Computed values

[DFT-PBEsol] CdZnTe2 [Pmc21], (110) surface, 3.8 Å film: surface energy per unit area = 0.24 J/m2
[r2SCAN+D4+SOC] CuIn2Sb2 [P21/c], (001) surface, 5.6 Å film (remark: doubtful: it includes the strain energy of another functional's geometry): surface energy per unit area = 0.47 J/m2
[DFT (LDA)] As1 Br6 Cd1 Tl1(11-20) slab [P312], thickness t = 10.4 Å (remark: doubtful: it includes the strain energy of another functional's geometry): surface energy per unit area = 0.29 J/m2
[PET-MAD-S 1.6 (machine-learned potential)] ordered Cd0.8Zn0.2S0.2Se0.8(11-20) slab [R3m], thickness t = 8.4 Å: surface energy per unit area = 0.36 J/m2
[Stillinger-Weber (force field)] ordered Hg0.25Zn0.75Te(010) slab [Cm], thickness t = 10.9 Å: surface energy per unit area = 0.63 J/m2
[r2SCAN+rVV10] Bi2 O4 Zn1(010) slab [C2/m], thickness t = 5.1 Å: surface energy per unit area = 0.94 J/m2
[DFT-HSE06] Al1 Ti2 W1(110) slab [P4/mmm], thickness t = 9.1 Å (remark: doubtful: it includes the strain energy of another functional's geometry): surface energy per unit area = 2.54 J/m2
[DFT-r2SCAN] YbCuSb2 [P4/nmm], (100) surface, 12.9 Å film (remark: doubtful): surface energy per unit area = 0.77 J/m2
[BEEF-vdW] Cd2 Th1(11-20) slab [P6/mmm], thickness t = 5.0 Å (remark: doubtful: it includes the strain energy of another functional's geometry): surface energy per unit area = 0.87 J/m2
[MS0] H6 Rb3 Rh1(110) slab [Fm-3m], thickness t = 9.1 Å: surface energy per unit area = 0.40 J/m2
[PET-MAD-S 1.6 (machine-learned potential)] HfTiPd4Al2 [P-6m2], (11-20) surface, 6.3 Å film: surface energy per unit area = 1.88 J/m2
[DFT-PBEsol] TaMoO4 [I41md], (110) surface, 7.3 Å film: surface energy per unit area = 1.40 J/m2
[HSEsol] Sc2Au3Ag [P4mm], (110) surface, 5.0 Å film (remark: doubtful: it includes the strain energy of another functional's geometry): surface energy per unit area = 1.29 J/m2
[mBEEF] MgScS2 [R-3m], (11-20) surface, 3.6 Å film (remark: doubtful: it includes the strain energy of another functional's geometry): surface energy per unit area = 0.82 J/m2
[DFT-r2SCAN] TiPdAl [P63/mmc], (10-10) surface, 7.7 Å film: surface energy per unit area = 2.04 J/m2
[DFT-PBEsol] Ge1 Ir1 Ti1(001) slab [Pnma], thickness t = 14.7 Å: surface energy per unit area = 2.37 J/m2
[DFT-PBEsol] orthorhombic AgInSe2(100) slab, thickness t = 7.3 Å: surface energy per unit area = 0.28 J/m2
[PET-OMat-S (machine-learned potential)] Sc2ZrCoCu2Al3 [Amm2], (010) surface, 22.6 Å film: surface energy per unit area = 1.41 J/m2
[DFT-r2SCAN] Br4 Ca1 Tl2(100) slab [C2/m], thickness t = 18.3 Å: surface energy per unit area = 0.10 J/m2
[DFT-r2SCAN] LaGaSe2 [Cmcm], (001) surface, 8.4 Å film: surface energy per unit area = 1.00 J/m2
[optB88-vdW] Ir3 Ru1(0001) slab [P63/mmc], thickness t = 10.9 Å (remark: doubtful: it includes the strain energy of another functional's geometry): surface energy per unit area = 2.80 J/m2
[Stillinger-Weber (force field)] HgZn3S3Se [R3m], (11-20) surface, 9.8 Å film: surface energy per unit area = 0.95 J/m2
[DFT-PBEsol] Ge1 O4 Zr1(010) slab [P21/c], thickness t = 4.7 Å: surface energy per unit area = 1.07 J/m2
[HSE12s] C49 ZrSi2(100) slab, thickness t = 9.2 Å (remark: doubtful: it includes the strain energy of another functional's geometry): surface energy per unit area = 2.13 J/m2